Within r²SCAN-D4/SMD//B3LYP-D4, H3PO4 etching of the Si–O bond of Si(CH3)2–O in the cyclic cluster Si(CH3)2O(SiH2O) modelling a low-k organosilicate, in aqueous solution (associative pathway, 3 additional explicit waters, etchant concentration 1 mol/L) (remark: this method missed its lab check; in ωB97M-V/SMD it lies below a neighboring minimum, so is no barrier from that side) is found to have a ΔG‡ of TS2 (2 H transfers) measured from the separated reactants at 25 °C of 34.2 kJ mol⁻¹.